AM05 gives In2AlN3 (space group Immm) a calculated band gap of 0.82 eV.